DFT results

formula, case, theory, remark, electric quadrupole coupling constant C_Q of the O-17 nucleus [MHz]
"a-InGaZnO₄ (low density, 5.24 g/cc)", "O atom (bonded to 2 In and 1 Zn; 3.64 Å from the defect) at interstitial H (charge +1; as a hydroxyl; nearest metals Ga at 2.3 Å, Zn at 2.5 Å, In at 2.6 Å, Ga at 2.8 Å and Zn at 3.4 Å)", HSE06 on r2SCAN geometries, such values missed their lab check; a learned potential made the glass; includes a lasting rearrangement of the glass, 4.36